Simulation summary

[r2SCAN on HSE06 geometries] wurtzite AlN (P63mc), W on Al's site, charge -1, spin 2, about Cs symmetry, nucleus: Al with 4 N at 1.85 to 1.91 Å, 2.92 Å from the atom with the most spin, mean of 2 alike (remark: sensitive to the k-mesh): quadrupole coupling constant CQ(²⁷Al) = -3.78 MHz, spin density integrated over the atom's Voronoi cell = 0.103 electrons